r2SCAN+rVV10 gives a Ge atom (bonded to 4 Cl, and to Si of the surface) of intact adsorbed GeCl4 on clean NiSi(010) (Pnma setting, b the shortest axis) (surface coverage 0.89 nm⁻²) (remark: the thin slab distorts; the surface is metastable, as it has a lower form; partly dissociated, with a bond stretched by over 18%; at best metastable, as a reacted form is lower) a smallest bond length d(Ge–Cl) of 2.15 Å, a d_max(Ge–Cl) of 2.55 Å, a r(Ge_ads–Si_surf) of 2.51 Å and a height above the topmost non-hydrogen atom of the adsorbate-free surface of 2.2 Å.